Computed values

Formula  Space group  Functional  Shear modulus [GPa]  Young's modulus [GPa]
ordered Hg0.4Cd0.4Zn0.2Te  I-4m2, No. 119  r2SCAN+rVV10  15  40
NbW7  P4/mmm  r²SCAN  145  376